Computed values

When Si–N bond cleavage in Si(NH2)3-NH2 (silicon nitride cluster model) via acid hydrolysis with aqueous H3O⁺ (4 added explicit waters, c(etchant) = 1 mol/L, along the associative path) is calculated with PBE0-D3(BJ)/SMD//B3LYP-D4 (remark: this method missed its lab check; ωB97M-V's Si-N barriers are far below those from measured etch rates), the Δ‡G at 25 °C (greatest increase from the reactants or any preceding local minimum) is 39.7 kJ/mol and the log₁₀(k_TST/s⁻¹) per bond (25 °C, [etchant] = 1 M) is 5.8.